a-InGaZnO₄ at a low density of 5.53 g/cm³, O atom (bonded to 1 In, 1 Ga and 2 Zn; 3.77 Å from the defect) at an O vacancy (charge 0; the missing O was bonded to 3 In and 1 Zn; nearest metals In at 1.7 Å, Zn at 2.0 Å, In at 2.5 Å, In at 2.9 Å and In at 2.9 Å) / DFT (r2SCAN) (remark: not checked against measurements; a learned potential made the glass; with the core hole its sign may differ) / O 1s binding energy shift without final-state effects, relative to the O average in the defect-free film 0.29 eV / initial-state oxygen 1s core-electron binding energy minus that of the same atom without the defect -0.28 eV